Simulation summary

Calculations on pyrochlore O7Ru2Y2 (bands: r2scan) with r2SCAN yield a width W of the frontier d bands of 2.01 eV, a strongest hopping in the frontier d bands of 0.243 eV and a spread of the frontier d orbitals' levels of 0.22 eV.

With r2SCAN, we obtain for CuF4Sr (I4/mcm, No. 140) (bands: r2scan) a width W of the frontier d bands of 0.33 eV, a strongest hopping in the frontier d bands of 0.027 eV and a spread of the frontier d orbitals' levels of 0.00 eV.